crystal; space group; system; functional; remark; result
Sc2SbSe; P4/mmm, no. 123; -; DFT-PBEsol; -; "resistivity times mean free path, ρλ (mean over directions) 16.55 10⁻¹⁶ Ω m²; resistivity times mean free path, ρλ (in the basal plane) 16.86 10⁻¹⁶ Ω m²; resistivity times mean free path, ρλ (along c) 15.97 10⁻¹⁶ Ω m²; Poisson's ratio (Hill average) 0.258; longitudinal speed of sound in a polycrystal 5.068 km/s; transverse speed of sound in a polycrystal 2.893 km/s"
hcp cadmium metal; -; under uniaxial strain of -0.75% in the [11-20] direction; DFT-PBEsol; doubtful: two programs disagree under PBEsol; resistivity times mean free path, ρλ (mean over directions) 10.98 10⁻¹⁶ Ω m²
ZrGa2Al; I-4m2, no. 119; -; DFT-PBEsol; -; "resistivity times mean free path, ρλ (mean over directions) 15.61 10⁻¹⁶ Ω m²; resistivity times mean free path, ρλ (in the basal plane) 14.94 10⁻¹⁶ Ω m²; resistivity times mean free path, ρλ (along c) 17.17 10⁻¹⁶ Ω m²; Poisson's ratio (Hill average) 0.201; longitudinal speed of sound in a polycrystal 5.934 km/s; transverse speed of sound in a polycrystal 3.629 km/s"
InNi2Sn; P4/mmm, no. 123; at the lattice parameters of PdNi2Sn; DFT-r2SCAN; -; "resistivity times mean free path, ρλ (mean over directions) 9.604 10⁻¹⁶ Ω m²; resistivity times mean free path, ρλ (in the basal plane) 9.658 10⁻¹⁶ Ω m²; resistivity times mean free path, ρλ (along c) 9.498 10⁻¹⁶ Ω m²"
SrPd2Sb; R-3m, no. 166; -; DFT-PBEsol; -; "resistivity times mean free path, ρλ (mean over directions) 16.00 10⁻¹⁶ Ω m²; resistivity times mean free path, ρλ (in the basal plane) 11.36 10⁻¹⁶ Ω m²; resistivity times mean free path, ρλ (along c) 87.88 10⁻¹⁶ Ω m²; Poisson's ratio (Hill average) 0.309; longitudinal speed of sound in a polycrystal 3.672 km/s; transverse speed of sound in a polycrystal 1.929 km/s"
CaLaIrCu; P3m1, no. 156; -; DFT-PBEsol; -; "resistivity times mean free path, ρλ (mean over directions) 17.91 10⁻¹⁶ Ω m²; resistivity times mean free path, ρλ (in the basal plane) 32.24 10⁻¹⁶ Ω m²; resistivity times mean free path, ρλ (along c) 9.478 10⁻¹⁶ Ω m²; Poisson's ratio (Hill average) 0.338; longitudinal speed of sound in a polycrystal 3.739 km/s; transverse speed of sound in a polycrystal 1.850 km/s"
CaZnGe; F-43m, no. 216; -; DFT-PBEsol; -; "resistivity times mean free path, ρλ (mean over directions) 72.64 10⁻¹⁶ Ω m²; Poisson's ratio (Hill average) 0.281; longitudinal speed of sound in a polycrystal 4.442 km/s; transverse speed of sound in a polycrystal 2.453 km/s; elastic Debye temperature 294.4 K"
Ba2Au; R-3m; -; DFT-PBEsol; -; "resistivity times mean free path, ρλ (mean over directions) 23.35 10⁻¹⁶ Ω m²; resistivity times mean free path, ρλ (in the basal plane) 24.45 10⁻¹⁶ Ω m²; resistivity times mean free path, ρλ (along c) 21.42 10⁻¹⁶ Ω m²; Poisson's ratio (Hill average) 0.294; longitudinal speed of sound in a polycrystal 1.901 km/s; transverse speed of sound in a polycrystal 1.026 km/s"
Au2TiAl; P4/mmm, no. 123; -; DFT-PBEsol; -; "resistivity times mean free path, ρλ (mean over directions) 9.132 10⁻¹⁶ Ω m²; resistivity times mean free path, ρλ (in the basal plane) 7.999 10⁻¹⁶ Ω m²; resistivity times mean free path, ρλ (along c) 12.74 10⁻¹⁶ Ω m²"
Sc2ZrZn; P4/mmm, no. 123; -; DFT-PBEsol; doubtful; resistivity times mean free path, ρλ (mean over directions) 13.32 10⁻¹⁶ Ω m²
NbIrCu4; F-43m, no. 216; -; DFT-r2SCAN; -; resistivity times mean free path, ρλ (mean over directions) 51.14 10⁻¹⁶ Ω m²
La2AgCd3; P-6m2, no. 187; -; DFT-PBEsol; -; "resistivity times mean free path, ρλ (mean over directions) 17.45 10⁻¹⁶ Ω m²; resistivity times mean free path, ρλ (in the basal plane) 23.30 10⁻¹⁶ Ω m²; resistivity times mean free path, ρλ (along c) 11.62 10⁻¹⁶ Ω m²; Poisson's ratio (Hill average) 0.289; longitudinal speed of sound in a polycrystal 3.405 km/s; transverse speed of sound in a polycrystal 1.853 km/s"
nickel diarsenide; Pnnm, no. 58; at the lattice parameters of NiP2; DFT-r2SCAN; doubtful: two programs disagree under PBEsol; resistivity times mean free path, ρλ (mean over directions) 18.10 10⁻¹⁶ Ω m²
ZrTi2Cu; P4/mmm; -; DFT-PBEsol; -; "resistivity times mean free path, ρλ (mean over directions) 15.32 10⁻¹⁶ Ω m²; resistivity times mean free path, ρλ (in the basal plane) 12.74 10⁻¹⁶ Ω m²; resistivity times mean free path, ρλ (along c) 25.75 10⁻¹⁶ Ω m²; Poisson's ratio (Hill average) 0.331; longitudinal speed of sound in a polycrystal 5.397 km/s; transverse speed of sound in a polycrystal 2.715 km/s"
AuRh; P-6m2; on the lattice of IrRh; DFT-r2SCAN; -; "resistivity times mean free path, ρλ (mean over directions) 5.960 10⁻¹⁶ Ω m²; resistivity times mean free path, ρλ (in the basal plane) 6.333 10⁻¹⁶ Ω m²; resistivity times mean free path, ρλ (along c) 5.332 10⁻¹⁶ Ω m²"
HfTiSi; P4/nmm; -; DFT-PBEsol; -; "resistivity times mean free path, ρλ (mean over directions) 11.88 10⁻¹⁶ Ω m²; resistivity times mean free path, ρλ (in the basal plane) 10.11 10⁻¹⁶ Ω m²; resistivity times mean free path, ρλ (along c) 18.26 10⁻¹⁶ Ω m²; energy relative to the P-62m structure 22.39 meV/atom; Poisson's ratio (Hill average) 0.297"